Crystal	Symmetry	Case	Method	Result
Hf₂Ti₂In₂AlGa	Pmm2	2/2 superlattice	HSE06	calculated energy band gap 0.00 eV
MgTaAu₂	P4/mmm	-	PBEsol	ΔHf -0.30 eV per atom